First-principles data

We ran r2SCAN on tetragonal barium tantalum oxide Ba$_2$TaO$_4$ in I4/mmm (under 6 GPa) and found that its cell parameter a is 4.033 angstrom, its lattice parameter c is 13.21 angstrom, its density is 8.034 g/cm^3, its average distance from each atom to its closest neighbor is 2.184 angstrom, its minimum distance from Ta to its nearest neighbors is 2.016 angstrom and its longest center-to-vertex distance in the Ta coordination polyhedron is 2.017 angstrom.